Within r²SCAN, SrHfO3 (space group P4mm) (at 10 GPa) (remark: doubtful: it includes the strain energy of another functional's geometry) is found to have an enthalpy relative to the R3m structure of -0.27 meV/atom.

Within PET-MAD-S 1.6 (machine-learned potential), ZnS (space group P63mc, #186) (at 12 GPa, starting from the P63mc structure) is found to have an enthalpy relative to the R3m structure of 0.75 meV/atom.